A Si atom (in SiH; bonded to H, and to 3 W of the surface) of the adsorbed product of the step SiH3(NiPr2) → SiH3* + NiPr2* on bare W(110) slab (coverage 0.88 per nm²) was studied in r2SCAN+rVV10 (remark: the product may have lower forms), where its bond length Si-H equals 1.48 Å, its shortest bond length Si-W (to the surface) equals 2.49 Å, its longest bond length Si-W (to the surface) equals 2.63 Å and its height above the adsorbate-free surface's top heavy atom equals 1.9 Å.
A Si atom (in SiH2; bonded to 2 H, and to O and Ge of the surface) of reacted Si2H6 (split into H3OSi (with OH from the slab, on Ge) and H4Si (with no bond to the surface)) on dimerized Ge(100) (2×1) fully covered by OH/H pairs, one per dimer, with the OH groups in line along one side of the row (coverage 0.78 per nm²) was studied in r2SCAN+rVV10 (remark: other products may be lower), where its bond length Si-H equals 1.48 Å, its bond length Si-O (to the surface) equals 1.67 Å, its bond length Si-Ge (to the surface) equals 2.39 Å and its height above the adsorbate-free surface's top heavy atom equals 0.5 Å.
A Si atom (in Cl2HSi; bonded to H and 2 Cl, and to As of the surface) of reacted SiHCl3 (split into Cl2HSi (on As) and Cl (on Ga)) on bare, unpassivated (110) GaAs (coverage 0.74 per nm²) was studied in r2SCAN+rVV10 (remark: other products may be lower), where its bond length Si-H equals 1.48 Å, its shortest bond length Si-Cl equals 2.03 Å, its longest bond length Si-Cl equals 2.07 Å, its bond length Si-As (to the surface) equals 2.32 Å and its height above the adsorbate-free surface's top heavy atom equals 1.3 Å.